{"formula": "CsAuH₃", "sg": "#139", "xc": "PET-MAD-S 1.6 (machine-learned potential)", "formation energy [eV/atom]": -0.22}
{"formula": "Rb₂AgCl₇", "sg": "#12", "case": "(0 1 0) face, t_film = 10.3 Å", "xc": "HISS", "theoretical band gap [eV]": 2.17}
{"formula": "Ba₂RhNi₂", "sg": "#166", "xc": "SevenNet-0 (machine-learned potential)", "lowest optical phonon at the zone centre (negative if imaginary) [cm⁻¹]": 37.27}
{"formula": "Mn₃Pt", "sg": "#221", "case": "(1 1 1) face, t_film = 6.2 Å", "xc": "DFT-PBEsol", "remark": "doubtful", "magnetic moment [μB/atom]": 0.59}
{"formula": "MnRhCoZn", "sg": "F-43m", "case": "(110) surface, 8.2 Å film", "xc": "DFT-HSE06", "theoretical band gap [eV]": 0.00}
{"formula": "WMo₃N₂", "sg": "#115", "xc": "DFT-r2SCAN", "density of states within about 0.4 eV of the Fermi level [states/eV per atom]": 0.614}
{"formula": "Ga₄VO₈", "sg": "#12", "xc": "r2SCAN+rVV10", "largest spin moment on one atom [μB]": 0.864}
{"formula": "LaOs₂B₂", "sg": "#70", "case": "Xeᵢ× center, supercell size: 30 atoms", "xc": "DFT-HSE06", "density of states within about 0.4 eV of the Fermi level [states/eV per atom]": 0.217}